{"formula": "Pt2IrS6", "sg": "C2/m", "case": "193Ir Mössbauer spectrum", "xc": "r²SCAN+rVV10", "ΔEQ(Ir) [mm/s]": 2.77, "iridium electric field gradient (Vzz) [×10²¹ V/m²]": 17.3, "Ir quadrupolar asymmetry parameter ηQ": 0.49}
{"formula": "Ir3AuBi8", "sg": "R-3", "case": "Ir-193 Mossbauer data", "xc": "r²SCAN+rVV10", "ΔEQ(Ir) [mm/s]": 1.06, "iridium electric field gradient (Vzz) [×10²¹ V/m²]": 5.95, "Ir quadrupolar asymmetry parameter ηQ": 0.99}
{"formula": "DyIr3B2", "sg": "P6/mmm", "case": "193Ir Mössbauer spectrum", "xc": "r2SCAN", "ΔEQ(Ir) [mm/s]": 2.62, "iridium electric field gradient (Vzz) [×10²¹ V/m²]": 16.4, "Ir quadrupolar asymmetry parameter ηQ": 0.47}
{"formula": "Rb5Au2Te", "sg": "I4/mcm", "case": "Au-197 Mossbauer data", "xc": "r2SCAN", "ΔEQ(Au) [mm/s]": -1.62, "gold electric field gradient (Vzz) [×10²¹ V/m²]": -14.5, "Au quadrupolar asymmetry parameter ηQ": 0.55}